orthorhombic ordered Ta$_{0.5}$Nb$_{0.5}$N (100) in Imm2, 7.2 Å film
functional: PBEsol
work function Φ: 4.81 eV

tetragonal Sr$_{2}$CuO$_{4}$ (001) in I4/mmm, 6.0 Å film
functional: PBE+D3(BJ)
work function Φ: 3.82 eV

cubic MoGe (001) in P2$_{1}$3, 7.4 Å film
functional: PBE
work function Φ: 4.02 eV

rhombohedral ScSbSe$_{2}$Te in R3m, nanosheet, 3 layers
functional: LDA
remark: doubtful
work function Φ: 5.92 eV